Simulation summary

## GaAlIn4Sc4N10 [#6]
DFT-PBE results
remark: doubtful: it includes the strain energy of another functional's geometry
ΔHf: -0.9 eV/atom